DFT results

transition-state theory on rev-vdW-DF2//r2SCAN+rVV10 gives MoCl5 adsorbed on a full inhibitor layer of CF3C2H4SH (bound by CF3C2H4SH → C3H4SF3* + ½ H2; 5.6 per nm²) on clean (100)-oriented TiN surface (supercell area 1.78 nm², p_gas = 10 Pa) (remark: not checked against measurements; with estimated vibrations) a log10 of the equilibrium fractional coverage by the intact molecule, ignoring reactions (400 °C) of -11.7.

r2SCAN+rVV10 gives the reaction O-H* + Ru(EtCp)2 → O-Ru(EtCp)* + EtCpH (Ru(EtCp)2 = bis(ethylcyclopentadienyl)ruthenium) at a full inhibitor layer of (tert-butyl)(dimethylamino)dimethylsilane (bound by SiMe2(tBu)(NMe2) + H* → SiC6H15* + C2H7N; 2.1 per nm²), less one molecule per cell, on a-SiO₂ (4.1 OH/nm²) (1.45 nm² supercell) (remark: not checked against measurements; one patch of a glass that a learned potential made; the slab has a lower form) a reaction energy (from the separated reactants to the adsorbed products) of 1.05 eV and a reaction energy (from the separated reactants to the separated products) of 2.12 eV.

rev-vdW-DF2//r2SCAN+rVV10 predicts that the reaction Ru(dmbd)(CO)3 → Ru(dmbd)(CO)2* + CO (Ru(dmbd)(CO)3 = tricarbonyl(2,3-dimethylbutadiene)ruthenium) on clean, unfunctionalized surface of amorphous Al₂O₃ (1.11 nm² supercell) (remark: this method missed its lab check on desorption; one patch of a glass that a learned potential made) has a desorption energy of the gaseous product of 0.32 eV.

transition-state theory on rev-vdW-DF2//r2SCAN+rVV10 gives MoO2Cl2 adsorbed on H-terminated Si₀.₅Ge₀.₅(100)-(2×1) (one H per dimer atom) (supercell area 1.22 nm², p_gas = 10 Pa) (remark: not checked against measurements; one random arrangement of the alloy) a log10 of the equilibrium fractional coverage by the intact molecule, ignoring reactions (250 °C) of -9.7.

optB88-vdW//r2SCAN+rVV10 predicts that the reaction Ru(cymene)(chd) → Ru(chd)* + cymene* (Ru(cymene)(chd) = (1,3-cyclohexadiene)(p-cymene)ruthenium) on bare Mo(110) (1.12 nm² cell) (remark: r2SCAN+rVV10 missed its lab check on barriers; a higher saddle may lie on the way; crowded by its periodic images; the adsorbed molecule has a nearly broken bond) has an activation barrier (from the adsorbed state) of 2.16 eV.

transition-state theory on rev-vdW-DF2//r2SCAN+rVV10 predicts that the reaction [C6H6N]* + Hf(NO3)4 → NO3* + [C6H6N]Hf(NO3)3 at a full inhibitor layer of aniline (bound by aniline + OH* → C6H6N* + H2O; 4.2 per nm²) on a-HfO₂ (6.7 OH/nm²) (supercell area 1.19 nm², p_gas = 10 Pa) (remark: not checked against measurements; from a constrained structure, not a true saddle; one patch of a glass that a learned potential made; the true top may be higher; with estimated vibrations) has a log10 of the net rate per site in s⁻¹, ignoring competing reactions (150 °C) of -19.4, a log10 of the net rate per site in s⁻¹, ignoring competing reactions (250 °C) of -16.4 and a log10 of the net rate per site in s⁻¹, ignoring competing reactions (350 °C) of -14.4.

transition-state theory on r2SCAN+rVV10 gives the reaction C8H20NSi* → CH2* + C7H18NSi* at a full inhibitor layer of (tert-butyl)(dimethylamino)dimethylsilane (bound by SiMe2(tBu)(NMe2) → SiC8H20N* + ½ H2; 2.0 per nm²) on bare W(110) (1.48 nm² cell) (remark: this method missed its lab check on layers' densities and losses; faster ways of decomposing weren't searched; the product can fall back, so it assumes a further step that takes 1 s; the products may lie far above their lowest places; with estimated vibrations) a log10 of the net rate per site in s⁻¹, ignoring competing reactions (150 °C) of 3.5, a log10 of the net rate per site in s⁻¹, ignoring competing reactions (250 °C) of 2.8, a log10 of the net rate per site in s⁻¹, ignoring competing reactions (350 °C) of 2.3 and a log10 of the net rate per site in s⁻¹, ignoring competing reactions (450 °C) of 1.9.

rev-vdW-DF2//r2SCAN+rVV10 gives the reaction Hf(NMe2)4 → C8H23HfN4* + H* (by C-H scission; Hf(NMe2)4 = tetrakis(dimethylamido)hafnium) at a full inhibitor layer of 1,3-diisopropylimidazol-2-ylidene (bound by IiPr → C9H15N2* + ½ H2; 1.9 per nm²), less one molecule per cell, on bare Ru(0001) surface (1.57 nm² supercell) (remark: not checked against measurements; the top may be a constrained point on the way into the layer) a transition-state energy (relative to the separated reactants) of -0.55 eV and a shift of the transition-state energy by the inhibitor (inhibited less uninhibited surface, each at its best site) of 2.28 eV.

transition-state theory on optB88-vdW//r2SCAN+rVV10 predicts that the reaction Mo(PhEt)(PhEt·H)* + H2 → Mo(PhEt·H)(H2)* + PhEt (with the co-reactant's H-H bond parted) on β-Si3N4(0001) with 6.0 OH and 6.0 NH per nm², carrying the product of O-H* + Mo(PhEt)2 → O-Mo(PhEt)(PhEt·H)* (1.50 nm² cell, gas at 10 Pa) (remark: not checked against measurements; a lower path may exist; from a constrained structure, not a true saddle; the products lie above the transition state; the reference surface relaxed to a lower form; the slab has a lower form; the surface rearranged as it relaxed; with estimated vibrations) has a log10 of the rate constant of the reaction from the adsorbed state in s⁻¹ (250 °C) of 0.1.

transition-state theory on optB88-vdW//r2SCAN+rVV10 predicts that the reaction Mo(C6H6)2 → Mo(C6H6)* + C6H6 on amorphous TiO2 with 4.1 OH per nm² (1.46 nm² cell, gas at 10 Pa) (remark: r2SCAN+rVV10 missed its lab check on sticking probabilities; a lower path may exist; a spin crossing wasn't calculated; a structure isn't fully relaxed; one patch of a glass that a learned potential made; the saddle covers only part of the step; the saddle may be that of another motion) has a log10 of the reaction probability per collision (250 °C) of -1.4.

transition-state theory on optB88-vdW//r2SCAN+rVV10 gives tetrakis(dimethylamido)hafnium adsorbed on a full inhibitor layer of butylphosphonic acid (bound by BuPO3H2 → PC4H10O3* + ½ H2; 4.8 per nm²) on bare Pt(111) surface (1.67 nm² supercell) (remark: not checked against measurements; with estimated vibrations) a Arrhenius activation energy of molecular desorption (250 °C) of 1.40 eV, a log10 of the rate constant of molecular desorption in s⁻¹ (150 °C) of 6.3, a log10 of the rate constant of molecular desorption in s⁻¹ (250 °C) of 9.5 and a log10 of the rate constant of molecular desorption in s⁻¹ (350 °C) of 11.6.

transition-state theory on r2SCAN+rVV10 gives the reaction MoO2Cl2 → MoO2Cl* + Cl* at a full inhibitor layer of butanethiol (bound by BuSH → C4H9S* + ½ H2; 5.6 per nm²) on bare Cu(110) (1.08 nm² cell, gas at 10 Pa) (remark: not checked against measurements; from a constrained structure, not a true saddle; the inhibitors move aside, over an unknown barrier; the product can fall back, so it assumes a further step that takes 1 s; the top may be a constrained point on the way into the layer; with estimated vibrations) a log10 of the net rate per site in s⁻¹, ignoring competing reactions (250 °C) of -12.5, a log10 of the net rate per site in s⁻¹, ignoring competing reactions (400 °C) of -9.8 and a log10 of the net rate per site in s⁻¹, ignoring competing reactions (550 °C) of -9.4.

transition-state theory on r2SCAN+rVV10 gives the reaction MoCl5 → MoCl4* + Cl* at a full inhibitor layer of trimethoxy(propyl)silane (bound by Si(nPr)(OMe)3 + H* → SiC5H13O2* + CH4O; 2.0 per nm²), less one molecule per cell, on amorphous WO3 with 4.1 OH per nm² (a model of tungsten's native oxide) (1.46 nm² cell, gas at 10 Pa) (remark: not checked against measurements; a higher saddle may lie on the way; in the adsorbed product the ligand only bridges to the surface; no saddle was found; one patch of a glass that a learned potential made; the product can fall back, so it assumes a further step that takes 1 s; the products lie above the transition state; with estimated vibrations) a log10 of the net rate per site in s⁻¹, ignoring competing reactions (250 °C) of -6.1, a log10 of the net rate per site in s⁻¹, ignoring competing reactions (400 °C) of -7.7 and a log10 of the net rate per site in s⁻¹, ignoring competing reactions (550 °C) of -8.7.

HSE06-D3(BJ)//r2SCAN+rVV10 predicts that the reaction [C4H9S]* + Hf(NMe2)4 → NMe2* + [C4H9S]Hf(NMe2)3 (Hf(NMe2)4 = tetrakis(dimethylamido)hafnium) at a full inhibitor layer of butanethiol (bound by BuSH + OH* → C4H9S* + H2O; 5.5 per nm²) on hydroxylated wurtzite ZnO(0001), with 5.6 bridging OH per nm² (1.44 nm² cell) (remark: not checked against measurements; from a constrained structure, not a true saddle; the polar slab has an unscreened field) has a transition-state energy (relative to the separated reactants) of 6.30 eV and an activation barrier (from the adsorbed state) of 6.86 eV.

transition-state theory on optB88-vdW//r2SCAN+rVV10 gives the reaction MoCl5 → MoCl4* + Cl* at a full inhibitor layer of butylphosphonic acid (bound by BuPO3H2 + OH* → PC4H10O3* + H2O; 3.4 per nm²) on amorphous MoO3 with 4.1 OH per nm² (a model of molybdenum's native oxide) (1.46 nm² cell, gas at 10 Pa) (remark: not checked against measurements; a lower path may exist; a structure isn't fully relaxed; from a constrained structure, not a true saddle; may be too low, as electrons probably enter the slab's coarsely sampled conduction band; one patch of a glass that a learned potential made; with estimated vibrations) a log10 of the rate constant of the reaction from the adsorbed state in s⁻¹ (400 °C) of 7.2.

rev-vdW-DF2//r2SCAN+rVV10 predicts that the reaction Si-H* + Hf(MeCp)2Me(OMe) → Si-OMe* + HfH(MeCp)2Me (Hf(MeCp)2Me(OMe) = methoxo(methyl)bis(methylcyclopentadienyl)hafnium) on 4H-SiC(0001) slab with every top-layer silicon atom terminated by one hydrogen atom (0.98 nm² supercell) (remark: r2SCAN+rVV10 missed its lab check on barriers; a lower path may exist; on the hexagonally stacked one of this polytype's two terraces) has an activation barrier (from the adsorbed state) of 2.58 eV and a transition-state energy (relative to the separated reactants) of 1.98 eV.

r2SCAN+rVV10 predicts that the reaction Si-H* + RuO4 → Si-(RuO4·H)* on Si(110) at 1 ML H coverage (one H on every top-layer Si) (1.25 nm² supercell) (remark: this method missed its lab check on barriers; a lower path may exist) has a transition-state energy (relative to the separated reactants) of -0.18 eV.

transition-state theory on r2SCAN+rVV10 predicts that the reaction [C2H3O2]* + MoO2Cl2 → Cl* + [C2H3O2]MoO2Cl* at a full inhibitor layer of acetic acid (bound by AcOH → C2H3O2* + ½ H2; 5.2 per nm²) on distorted bare cubic TaN(100) surface (supercell area 1.54 nm², p_gas = 10 Pa) (remark: not checked against measurements; an unconfirmed saddle; in the adsorbed product the ligand only bridges to the surface; its electronic state is in doubt; the adsorbed precursor is ionized, so this holds only at about one per cell; the ideal slab's distortion is peculiar to this cell; the product can fall back, so it assumes a further step that takes 1 s; with estimated vibrations) has a log10 of the net rate per site in s⁻¹, ignoring competing reactions (250 °C) of -9.0, a log10 of the net rate per site in s⁻¹, ignoring competing reactions (400 °C) of -10.3 and a log10 of the net rate per site in s⁻¹, ignoring competing reactions (550 °C) of -11.2.

transition-state theory on r2SCAN+rVV10 gives the reaction MoCl5 → MoCl4* + Cl* at a full inhibitor layer of bis(dimethylamino)dimethylsilane (bound by SiMe2(NMe2)2 → SiC4H12N* + C2H6N*; 1.3 per nm²) on clean C54-TiSi₂(001) (supercell area 1.57 nm², p_gas = 10 Pa) (remark: not checked against measurements; from a constrained structure, not a true saddle; other bonds change too; the inhibitors move aside, over an unknown barrier; the product can fall back, so it assumes a further step that takes 1 s; the slab has a lower form; with estimated vibrations) a log10 of the net rate per site in s⁻¹, ignoring competing reactions (250 °C) of -0.4, a log10 of the net rate per site in s⁻¹, ignoring competing reactions (400 °C) of 0.1 and a log10 of the net rate per site in s⁻¹, ignoring competing reactions (550 °C) of 0.5.

optB88-vdW//r2SCAN+rVV10 predicts that the reaction O-H* + Ti(NMe2)4 → O-Ti(NMe2)3* + HNMe2 (Ti(NMe2)4 = tetrakis(dimethylamido)titanium) on OH-terminated disordered RuO₂ layer on Ru(0001) at 3.8 OH/nm², modelling native ruthenium oxide (1.57 nm² supercell) (remark: r2SCAN+rVV10 missed its lab check on barriers; a structure isn't fully relaxed; includes a change of the surface's moments; includes a rearrangement of the surface; its electronic state is in doubt; one patch of a glass that a learned potential made) has an activation barrier (from the adsorbed state) of 0.49 eV.